DFT results

Q: What does r²SCAN give for LaY3Ru4Pb4Si4 (Cm)?
A: The energy of formation is -0.70 eV per atom.

Q: What does PET-OMat-S (machine-learned potential) give for Cu8In3Ni4Sn (I4mm)?
A: The energy of formation is -0.03 eV per atom.

Task: estimate the r²SCAN result for Hf5Ru4V (P4/mmm) (remark: not the ground state; doubtful).
Answer: energy of formation -0.65 eV per atom

Q: What does r²SCAN give for Cd2Ga8SSb8Te (Pm)?
A: The energy of formation is -0.30 eV per atom.

Task: estimate the HSE result for Bi2Ga3InSb2 (C2) (remark: doubtful: it includes the strain energy of another functional's geometry).
Answer: energy of formation -0.13 eV per atom

Task: estimate the N12 result for Cu2S2SiTe2Zn (Fmm2).
Answer: energy of formation -0.27 eV per atom

Q: What does optPBE-vdW give for La2OSe2 (Cmc21) (remark: doubtful: it includes the strain energy of another functional's geometry)?
A: The energy of formation is -2.65 eV per atom.

Q: What does r²SCAN give for ordered InTe0.5S2.5 (P1)?
A: The energy of formation is -0.39 eV per atom.

Q: What does vdW-DF-C09 give for F6MgMo (C2/m)?
A: The energy of formation is -2.89 eV per atom.

Task: estimate the PET-OMat-S+D3(BJ) (machine-learned potential) result for As4Ba8SSe (F-43m).
Answer: energy of formation -1.26 eV per atom

Q: What does r²SCAN+SOC give for Nb5Ir4Pd (P4/mmm) (remark: doubtful: it includes the strain energy of another functional's geometry)?
A: The energy of formation is -0.53 eV per atom.

Q: What does GGA-PBEsol give for Tl2AlGaSe4 (I-42m)?
A: The energy of formation is -0.62 eV per atom.